r2SCAN meta-GGA run on Mg7CdO8 in R-3m, No. 166, on the lattice of Mg7ZnO8 finished: theoretical minimum direct energy gap = 3.405 eV
rev-vdW-DF2 run on LuHI2 in P6_3/mmc, No. 194, +0.8% uniaxial strain along [11-20] finished: energy difference ΔE with respect to the unstrained lattice = 0.379 meV atom⁻¹, stress along the uniaxial loading direction (positive for tension) = 0.625 GPa